Calculated properties

Task: estimate the r2SCAN result for CoMoN2 [P63/mmc].
Answer: density 7.96 g/cm³, energy above competing phases -24 meV/atom and cohesive energy 5.34 eV/atom